Simulation summary

| Crystal | Symmetry | Functional | Remark | Magnetic moment [μB/atom] |
|---|---|---|---|---|
| WRuKO6 | Pmmm, orthorhombic | r²SCAN | - | 0.00 |
| MgFeF6 | P42nm | r²SCAN+U | - | 0.00 |
| Mn3SrO4 | I-42m, tetragonal | r²SCAN+U | the magnetic order is undecided | 0.00 |
| AlCeSi | I41md, tetragonal | PBE | - | 0.31 |
| NaP2N4H | P1, triclinic | HSE06 | - | 0.00 |
| Zn2Mn2CsAs3 | P4mm, tetragonal | r²SCAN+rVV10 | - | 0.00 |
| sodium manganese trichloride (NaMnCl3) | R3c, rhombohedral | r²SCAN+U | - | 0.00 |
| Al4Nb | Cmcm, orthorhombic | r²SCAN | - | 0.00 |
| MgVReO7 | R3 | r²SCAN+U | - | 0.00 |
| GaNi2OF5 | Pca21, orthorhombic | r²SCAN+U | - | 0.00 |
| U3Ir3In3H2 | P-62m | r²SCAN | - | 0.00 |
| V2SiP | Pmn21, orthorhombic | r²SCAN | - | 0.01 |
| gallium orthoniobate (GaNbO4) | Pnc2, orthorhombic | r²SCAN | - | 0.00 |
| anduoite (ruthenium diarsenide) | - | r²SCAN | - | 0.00 |
| CuTi2Sc2P4 | P-6m2, hexagonal | r²SCAN | - | 0.00 |
| Mo2NiO7 | R-3, rhombohedral | r²SCAN+U | the magnetic order is undecided | 0.20 |
| Ba2TeCl3 | P1 | r²SCAN+rVV10 | - | 0.00 |
| CoBa4O5 | Cmcm, orthorhombic | r²SCAN+U | - | 0.00 |
| AuAgO2 | P21/c, monoclinic | r²SCANh | - | 0.00 |
| IrCrF6 | R-3, rhombohedral | r²SCAN+U | - | 0.38 |
| YFe4Si2 | Pnnm | r²SCAN | - | 1.31 |
| V2BiNa3O8 | P-3, trigonal | r²SCAN | - | 0.00 |
| ReMnI6 | P-62m, hexagonal | r²SCAN+U+rVV10 | - | 0.00 |
| Be3Ni | P4/mmm, tetragonal | r²SCAN | - | 0.00 |